Computed values

DFT-PBEsol gives tetragonal Mg4Au3Sb in I4/mmm an elastic stiffness coefficient c33 of 108.6 GPa, an elastic stiffness coefficient c44 of 36.50 GPa, a Poisson's ratio (Voigt–Reuss–Hill average) of 0.346, a longitudinal sound velocity v_l (polycrystalline) of 3.534 km s⁻¹, a polycrystalline transverse sound velocity of 1.713 km s⁻¹ and a Debye temperature from elastic wave velocities of 215.8 K.
DFT (r2SCAN) gives tetragonal Sc4Bi2PSe in P4/mmm an elastic stiffness coefficient c33 of 172.9 GPa, an elastic stiffness coefficient c44 of 35.27 GPa, a Poisson's ratio (Voigt–Reuss–Hill average) of 0.243, a longitudinal sound velocity v_l (polycrystalline) of 4.724 km s⁻¹, a polycrystalline transverse sound velocity of 2.753 km s⁻¹ and a Debye temperature from elastic wave velocities of 317.4 K.
DFT-PBEsol predicts that rhombohedral Sc4PdPt2Ga in R-3m has an elastic stiffness coefficient c33 of 205.7 GPa, an elastic stiffness coefficient c44 of 31.89 GPa, a Poisson's ratio (Voigt–Reuss–Hill average) of 0.359, a longitudinal sound velocity v_l (polycrystalline) of 4.520 km s⁻¹, a polycrystalline transverse sound velocity of 2.118 km s⁻¹ and a Debye temperature from elastic wave velocities of 272.9 K.
DFT (r2SCAN) predicts that tetragonal Ce2FeNiN in P4/mmm has an elastic stiffness coefficient c33 of 338.2 GPa, an elastic stiffness coefficient c44 of 10.17 GPa and a Poisson's ratio (Voigt–Reuss–Hill average) of 0.386.